Computed values

compound  system  functional  remark  avg. bond length (cation layer no. 7 from the +P surface) [Å]  avg. bond length (cation layer no. 8 from the +P surface) [Å]
a free-standing (101) film of 8 cation layers cut from polar orthorhombic (Pca21) Hf0.5Zr0.5O2  polar axis c, Hf and Zr in alternate planes, with 1 × (O replaced by 2 F) on each face per 37 Å² cell  r2SCAN+rVV10  not checked against measurements; it may have no barrier to the lower form; only metastable  2.115  2.068